Computed values

1. GaInBSb₃ (space group Imm2, orthorhombic): r²SCAN formation energy 0.14 eV per atom
2. PdMo₂Si₃ (space group Amm2, orthorhombic), constrained to the Mo₂GeSi₃ lattice: GGA-PBEsol lowest optical phonon at the zone centre (negative if imaginary) 40.15 cm⁻¹
3. La3P2Se (space group C2/m): LDA density of states within about 0.4 eV of the Fermi level 0.309 states/eV per atom
4. Be2Pb5S4Se3 (space group R3m): PET-OMat-S (machine-learned potential) (remark: doubtful: it relaxed to a cell whose proportions differ from the given one's by over 8%) volume 26.8 Å³ per atom